Simulation summary

Task: estimate the BEEF-vdW result for FeB$_2$ in R-3m.
Answer: density of states within about 0.2 eV of the Fermi level 0.635 states/eV per atom

Q: What does MGGAC give for Ti3S4Se2 in P3m1?
A: The density of states within about 0.2 eV of the Fermi level is 0.111 states/eV per atom.

Q: What does HISS give for SiB in R3m?
A: The density of states within about 0.2 eV of the Fermi level is 0.177 states/eV per atom and the mean Fermi velocity is 15.04 10⁵ m/s.

Task: estimate the HISS result for NiAs-type NbS (+2% [1-100] uniaxial strain, lateral dimensions fixed).
Answer: density of states within about 0.2 eV of the Fermi level 0.487 states/eV per atom, mean Fermi velocity 7.426 10⁵ m/s, energy relative to the unstrained cell 5.557 meV/atom and uniaxial stress, positive in tension 5.856 GPa

Task: estimate the rev-vdW-DF2 result for Pt$_2$Nb in I4/mmm.
Answer: density of states within about 0.2 eV of the Fermi level 0.473 states/eV per atom and mean Fermi velocity 4.711 10⁵ m/s

Task: estimate the HSE03 result for SnGa$_2$Ni$_2$ in P-3m1 ((0001) in-plane biaxial strain of -1.5%).
Answer: density of states within about 0.2 eV of the Fermi level 0.198 states/eV per atom and mean in-plane stress, positive in tension -3.495 GPa

Task: estimate the AM05 result for Al$_3$Pd$_2$Sc in P6/mmm.
Answer: density of states within about 0.2 eV of the Fermi level 0.435 states/eV per atom

Q: What does DFT-HSE06 give for Ta3VC2 in Pm?
A: The density of states within about 0.2 eV of the Fermi level is 0.250 states/eV per atom.

Q: What does DFT-PBEsol give for VMoP2 in Pmc21?
A: The density of states within about 0.2 eV of the Fermi level is 0.605 states/eV per atom, the shear modulus (Hill average) is 127.4 GPa, the Young's modulus (Hill average) is 314.0 GPa, the Poisson's ratio (Hill average) is 0.232, the longitudinal speed of sound in a polycrystal is 7.554 km/s and the transverse speed of sound in a polycrystal is 4.461 km/s.

Task: estimate the HSE12s result for Cu$_4$KP$_3$ in R-3m.
Answer: density of states within about 0.2 eV of the Fermi level 0.383 states/eV per atom

Task: estimate the DFT-PBEsol result for Bi$_2$O$_2$Te in I4/mmm ((001) in-plane biaxial strain of +1.6%).
Answer: density of states within about 0.2 eV of the Fermi level 0.059 states/eV per atom, energy relative to the unstrained cell 5.317 meV/atom and mean in-plane stress, positive in tension 2.634 GPa

Task: estimate the DFT-r2SCAN result for Ru$_4$ZrTi$_3$ in Pmmm (with the lattice vectors of Ti$_3$NbRu$_4$).
Answer: density of states within about 0.2 eV of the Fermi level 0.254 states/eV per atom